The Ir_Ru defect in Y3RuO7 (C222_1, #20) (1 in 4) was studied in PBEsol (remark: not the ground state; doubtful: the cells may be in different spin or electronic states, so their differences needn't come from the stated change), where its substitution energy equals 0.73 eV.
Within PET-OMat-S (machine-learned potential), the Sn_Ti defect in Ti2InN (P6_3/mmc, #194) (1 in 16) is found to have a substitution energy of 4.05 eV.